[PET-OMAD-S (machine-learned potential)] Pb2Si3Ge5 (Imm2): transverse speed of sound in a polycrystal = 2.268 km/s, elastic Debye temperature = 258.1 K
[GGA-PBEsol] NiAu2Sb6(11-20) surface (P-31m), 6.8 Å thick layer (remark: doubtful: this method may have relaxed the cell to another structure than the given one): surface energy = 0.63 J/m²
[HSE] LaAg2Al2(100) surface (I4/mmm), 6.7 Å thick layer: work function = 3.61 eV
[HISS] Fe2Ir (C2/m), (100) surface, 8.3 Å film: work function = 4.11 eV
[HSE] IrPt4Ni5(101) surface (P4/mmm), 10.6 Å thick layer: calculated band gap = 0.00 eV
[r²SCAN] BaCu2Ga5(010) surface (Immm), 14.2 Å thick layer: work function = 3.93 eV
[r²SCAN] Mg4Hf3ZrCu3AgIn4 (R3m): density = 8.059 g/cm³, mean distance to the nearest neighbour = 2.872 Å, lattice constant a = 9.525 Å, lattice constant c = 11.66 Å, mean distance from Hf to its 14 nearest neighbours = 3.101 Å, mean distance from Zr to its 14 nearest neighbours = 3.135 Å
[r2SCAN+SOC] PtAgBi2(10-10) surface (P-3m1), 7.7 Å thick layer: work function = 4.27 eV